formula, case, method, remark, "transition level below conduction band (+1/-1, counting only the hydride at -1) [eV]"
H interstitial in amorphous InGaZnO4 (cooling rate 270 K/ps), mean across sites, HSE06 (relaxed in HSE06), a learned potential made the glass; not checked against measurements; the RPA puts such levels lower in energy, -0.76